Computed values

At the HSE06 ΔSCF on r2SCAN geometries level, a Zn atom (neighbours O at 1.95, 2.00, 2.05, 2.13 and 2.26 Å; nearest metal Zn at 2.95 Å) in amorphous oxide of Ga and Zn in the atomic ratio 1:2 (defect-free quenched configuration #4) (remark: not checked against measurements; a learned potential made the glass) shows a Zn 2p XPS binding energy shift vs. the mean over Zn atoms in the defect-free film of -0.15 eV.
According to LAK ΔSCF on r2SCAN geometries, a Zn atom (neighbours O at 1.91, 2.01, 2.10 and 2.11 Å; nearest metal Ga at 3.14 Å) in amorphous oxide of Ga and Zn in the atomic ratio 1:1 (defect-free quenched configuration #6) (remark: not checked against measurements; a learned potential made the glass) has a Zn 2p XPS binding energy shift vs. the mean over Zn atoms in the defect-free film of 0.32 eV.
At the HSE06 ΔSCF on r2SCAN geometries level, a Zn atom (neighbours O at 1.90, 1.93 and 2.11 Å; H at 1.55 Å; nearest metal Zn at 2.55 Å; 1.55 Å from the defect) at an O vacancy with one H 3.5 Å away (charge -1; as H on metal; the missing O was bonded to 1 In and 3 Zn; the metals nearest to the vacant site are Zn at 1.5 Å, Zn at 2.0 Å, Zn at 2.1 Å, In at 2.1 Å and In at 3.5 Å) in amorphous oxide of In and Zn in the atomic ratio 1:3 (remark: not checked against measurements; a learned potential made the glass; it may ionize in a larger cell; metals trap two of the electrons, and in HSE06 such forms are almost never as stable as charge +1; without the cell's charged background, about 0.2 eV higher per unit of positive charge) shows a Zn 2p XPS binding energy shift vs. the mean over Zn atoms in the defect-free film of 0.25 eV.
According to r2SCAN ΔSCF, a Zn atom (neighbours O at 1.91, 1.97, 2.01 and 2.12 Å; nearest metal Ga at 3.08 Å) in amorphous oxide of Ga and Zn in the atomic ratio 2:1 (defect-free quenched configuration #5) (remark: not checked against measurements; a learned potential made the glass) has a Zn 2p XPS binding energy shift vs. the mean over Zn atoms in the defect-free film of -0.18 eV.
At the r2SCAN ΔSCF level, a Zn atom (neighbours O at 1.86, 1.95 and 2.05 Å; H at 1.67 Å; nearest metal Zn at 2.72 Å; 1.67 Å from the defect) at interstitial H (charge -1; as H on metal; nearest metals Zn at 1.7 Å, Ga at 1.9 Å, Zn at 2.1 Å, Ga at 2.4 Å and Zn at 2.9 Å) in amorphous multicomponent oxide with In, Ga and Zn cations in a mole ratio of 1:3:6 (remark: not checked against measurements; a learned potential made the glass; usually not the lowest form at this charge; without the cell's charged background, about 0.2 eV higher per unit of positive charge) shows a Zn 2p XPS binding energy shift vs. the mean over Zn atoms in the defect-free film of -0.11 eV.
At the HSE06 ΔSCF on r2SCAN geometries level, a Zn atom (neighbours O at 1.99, 2.00 and 2.03 Å; H at 1.73 Å; nearest metal Zn at 2.73 Å; 1.73 Å from the defect) at an O vacancy with one H 2.3 Å away (charge +1; as H on metal; the missing O was bonded to 1 In, 1 Ga and 1 Zn; the metals nearest to the vacant site are In at 2.1 Å, Zn at 2.4 Å, Ga at 3.3 Å, In at 3.5 Å and Zn at 3.7 Å) in amorphous InGaZnO4 of low density (5.24 g/cm³) (remark: not checked against measurements; a learned potential made the glass; includes a lasting rearrangement of the glass; without the cell's charged background, about 0.2 eV higher per unit of positive charge) shows a Zn 2p XPS binding energy shift vs. the mean over Zn atoms in the defect-free film of 0.30 eV.
According to HSE06 ΔSCF on r2SCAN geometries, a Zn atom (with a share of the trapped electrons; neighbours O at 2.00, 2.04 and 2.07 Å; nearest metal Zn at 2.82 Å; 1.68 Å from the defect) at an O vacancy (charge 0; the missing O was bonded to 4 Zn; nearest metals Zn at 1.7 Å, Zn at 1.8 Å, Zn at 1.9 Å, Zn at 2.1 Å and Zn at 3.2 Å) in amorphous In-Zn oxide (In:Zn = 1:5) (remark: not checked against measurements; a learned potential made the glass; it may ionize in a larger cell) has a Zn 2p XPS binding energy shift vs. the mean over Zn atoms in the defect-free film of 0.07 eV.